## MgAuCd [F-43m]
DFT (PBEsol) results
E_form: -0.30 eV/atom

## Mg4Se3S [I-42m]
r2SCAN+rVV10 results
net magnetization: 0.00 Bohr magnetons per atom

## CdAl2SnAs4 [I-4]
r2SCAN+rVV10 results
density ρ: 4.84 g/cm³
formation energy with respect to competing phases: 13 meV per atom
cohesion energy: 3.45 eV/atom

## Cu3HfTa3O12 [R-3]
r2SCAN meta-GGA results
modulus of elasticity in shear: 103 GPa
Young's modulus (Y): 268 GPa

## NaSiBO4 [Cc]
HSE06 hybrid DFT results
computed Eg: 7.15 eV

## Sr2PdSe [R-3m], elements: metals
r2SCAN meta-GGA results
ΔE for the lowest-energy site swap of two unlike atoms: 5.16 eV

## LiZr3Zn2N [Fd-3m]
a learned potential, on slabs that it relaxed and DFT didn't results
⟨γ⟩_Wulff (MLIP-relaxed slabs, not DFT-relaxed): 1.71 J m-2
Wulff area fraction of the main facet family from slabs relaxed with a machine-learning potential but not with DFT: 64 %
flatness of the Wulff polyhedron based on surface slabs relaxed only with a machine-learned force field: 1
elongation of the Wulff polyhedron based on surface slabs relaxed by a machine-learned force field instead of DFT: 1
Wulff shape sphericity (MLIP-relaxed slabs, no DFT relaxation): 0.94

## double perovskite Sr2LuNbO6
r2SCAN meta-GGA results
bulk elastic modulus: 154 GPa

## CmHf6N9 [R-3], neutral nitrogen vacancy defect (VN), N-rich growth conditions
r2SCAN meta-GGA results
defect formation energy: 4.06 eV

## MgSc4HfN6 [C2/m]
r2SCAN meta-GGA results
E_form: -2.02 eV/atom

## KBaGaTeO6 [F-43m]
DD-r2SCANH with spin-orbit coupling results
DD-r2SCANH minimum direct gap minus fundamental gap: 0.00 eV

## ordered Hg0.2Cd0.8Te [R3m], interstitial hydrogen (H_{i})
the study of a defect (r2SCAN+rVV10, against HSE06's band edges) results
mid-gap defect formation energy in the most favourable chemical-potential limit: 1.47 eV

## TaNb2O6 [P2_1/c]
r2SCAN meta-GGA results
mean atomic volume: 11.8 Å3/atom

## Ti2Ir(1 1 0) [I4/mmm]
r2SCAN meta-GGA results
E_vac − EF: 4.19 eV

## Li12Cu10Te11 [P1]
an optimally tuned hybrid (PBE-based) results
optimally tuned short-range exact-exchange fraction: 35.3 %
second central moment of the Wannier function used in the tuning procedure: 3.00 Å²

## LiReO4 (lithium perrhenate) [P3_121]
r2SCAN meta-GGA results
mean surface energy of the equilibrium morphology: 0.22 J m-2
flatness of the equilibrium crystal habit: 1
energy of formation of a 5 nm nanocrystal: -1.952 eV/atom

## MnGa3Nb11WO36(1 2 0) [P1]
r2SCAN meta-GGA results
surface formation energy: 0.96 J m-2

## CsTlZrF8 [C2/c]
HSE06 hybrid DFT results
E_form: -2.99 eV/atom

## LiAg2P3S9 [C2/m]
r2SCAN+rVV10 results
E_form: -0.39 eV/atom

## Na3LiBe4Sb4 [P-3m1]
HSE06+D3 results
net magnetization: 0.00 Bohr magnetons per atom

## rock-salt potassium fluoride
r2SCAN meta-GGA results
fraction of the positive contribution to thermal expansion canceled by modes with negative Grüneisen parameters at room temperature (r2SCAN): 5 %

## Zr3Al3C5(0001) [P6_3/mmc]
r2SCAN meta-GGA results
r2SCAN molecular adsorption energy of NH3: -1.25 eV

## Bi2MgO6 (magnesium bismuthate) [Pbcn]
r2SCAN meta-GGA results
bulk elastic modulus: 118 GPa

## Sc4C3 [Cmmm]
r2SCAN+rVV10 results
E_form: -0.53 eV/atom